First-principles data

According to r²SCAN with HSE06 band edges, a P vacancy (V_{P}) in CuPt-ordered In₀.₅Ga₀.₅P (3a (0, 0, 0.62)) has a luminescence band width at 300 K for capture of a hole by the defect with charge 0 of 0.26 eV.
At the r²SCAN+rVV10 level, a random alloy of Nb0.75Ta0.25S2 (space group P63/mmc) shows a formation energy per atom of -1.22 eV atom⁻¹.
According to HSE06 hybrid DFT, the (111) surface of Ni3O4 (space group Cmmm) (ending in Ni over O, from the bulk band edges) has an ionization energy of 6.21 eV.
According to r²SCAN+U, the (01-12) surface of SrNiF6 (space group R-3m) (ending in F over 2 F, from the bulk band edges) has a conduction band minimum below the vacuum level of 7.25 eV.
According to r2SCAN meta-GGA, a neutral Mo vacancy (V_{Mo}) in Mo₂Ga₂C (space group P6₃/mmc) (in the molybdenum-rich limit) has an energy of formation of 1.74 eV.
According to r2SCAN meta-GGA, CuMnO₃F(011) (space group Imma) (terminated by 2 O over Mn and, on the other side, terminated by F over O) has a mean specific surface energy of 1.11 J/m² and a mean tensile surface stress averaged over in-plane directions of 1.7 N/m.
According to r2SCAN meta-GGA, the (110) surface of RhSn (space group P213) (ending in Sn over RhSn) has a specific surface energy of 1.13 J/m².
At the r²SCAN+rVV10 with HSE06 band edges level, F on the S site (F_{S}) in K₂AgSbS₄ (space group Pnn2) (Wyck. 4c, x/a = 0.04, y/b = 0.8, z/c = 0.32) shows a transition level (+/-) above Ev of 0.76 eV and a transition level (+/-) below Ec of 1.45 eV.
At the r²SCAN+rVV10 level, a randomly substituted solid solution of W₀.₅₁₃Mo₀.₄₈₇S₂ (space group R3m) shows an avg. NN spacing (Mo–S) of 2.41 angstrom and an avg. NN spacing (W–S) of 2.40 angstrom.
At the r²SCAN+rVV10 level, AuAlTe₂ (space group Pccm) shows an electron affinity EEA of the free-standing monolayer of 3.34 eV, an overall nucleus-to-nucleus thickness of the 2D sheet of 3.13 angstrom, an interlayer distance in the bulk crystal of 5.29 angstrom and a d_min (interlayer, atom to atom) of 3.73 angstrom.
According to r²SCAN with HSE06 band edges, N on the S site (N_{S}) in Mg₂ZnSeS₂ (space group Cmc2₁) has an emission linewidth at 300 K for electron capture by the 0 charge state of 0.44 eV.
According to r2SCAN meta-GGA, magnesium metaniobate(001) (space group P4₂/mnm) (terminated by a half-occupied layer of MgO₂ over NbO₂) has an out-of-plane displacement of outer magnesium atoms (positive away from the slab centre) of 0.09 angstrom and an out-of-plane displacement of outer oxygen atoms (positive away from the slab centre) of 0.06 angstrom.